First-principles data

Formula	Space group	Theory	Density ρ [g/cm^3]	Cohesive energy (E$_{coh}$) [eV per atom]	Density of states at the Fermi level [per eV per atom]
C39 Ca6 Nb34	#87	r²SCAN	6.90	7.19	0.292